| crystal | theory | remark | thermochemical onset at 0 K [eV] |
|---|---|---|---|
| H atom loss on electron ionization of gaseous TiH3Cl leaving a rearranged TiH2Cl⁺ cation and 2 free electrons | PBE0-D3(BJ)//ωB97X-D3(BJ) | not checked against measurements | 9.54 |